First-principles data

DFT (PBEsol) run on antiperovskite Ti3TlC finished: formation energy = -0.55 eV per atom
DFT (PBE) run on HfSnO4 (Cmmm), +1% biaxial strain in the (001) plane, other dimensions held finished: energy relative to the unstrained cell = 2.846 meV/atom, mean in-plane stress, positive in tension = 3.889 GPa
SevenNet-0 (machine-learned potential) run on NaIrSi3 (I4mm) (remark: doubtful: it relaxed to a cell whose proportions differ from the given one's by over 8%) finished: bulk modulus = 99 GPa
DFT (PBE) run on Ni3Fe (Pmmn), +3% biaxial strain parallel to (001) finished: magnetic moment = 1.17 μB per atom; vs lab value: unstrained Ni3Fe (Cu3Au type, Pm-3m): saturation moment per atom 1.2 μB (ordered, approximate)
DFT (PBE) run on hexagonal close-packed Re, +1.6% uniaxial deformation along [1-100] finished: lattice constant a = 2.802 Å, lattice constant c = 4.464 Å, density = 20.59 g/cm³, mean distance to the nearest neighbour = 2.751 Å, shortest distance from Re to its first shell of neighbours = 2.751 Å, longest distance from Re to its first shell of neighbours = 2.802 Å; vs lab value: unstrained Re (P63/mmc): a = 2.76, c = 4.45 Å; unstrained Re (hexagonal, P63/mmc): density 21.04 g/cm³ (293 K)
r2SCAN meta-GGA run on CoAgCuPd (P3m1) finished: magnetic moment = 0.53 μB per atom
DFT (PBE) run on NiAuSi4 (P4/mmm), at 3 gigapascals finished: change in volume = -2.302 %
PET-MAD-S 1.6 (machine-learned potential) run on AgIn (R-3m), +1% biaxial strain parallel to (0001) finished: volume = 20.8 Å³ per atom
DFT (PBE) run on MoReS4 (P-6m2) finished: magnetic moment = 0.08 μB per atom
DFT (PBEsol) run on brannerite-type CdV2O6 finished: calculated band gap = 2.15 eV
DFT-LDA run on TiMoCN (P3m1), +0.5% uniaxial deformation along [1-100] finished: calculated band gap = 0.00 eV
DFT-LDA run on Ce3Ga (Pm-3m), at 1 gigapascals finished: volume = 22.1 Å³ per atom